Computed values

According to DFT-HSE06, MnCuP [No. 166] has a calculated bandgap of 1.30 eV. At the r²SCAN+U+rVV10 level, FeOBr [No. 59] shows a calculated bandgap of 1.63 eV.